Simulation summary

Task: estimate the rev-vdW-DF2 result for the formation of solid ruthenium from RuCl4(g) and 2 H2(g) with release of 4 HCl(g) (remark: this method missed its lab check, putting depositions too far uphill).
Answer: electronic energy of reaction -1.92 eV, reaction free energy at 200 °C with each gas at 1 bar -2.53 eV, reaction free energy at 300 °C with each gas at 1 bar -2.66 eV and reaction free energy at 400 °C with each gas at 1 bar -2.79 eV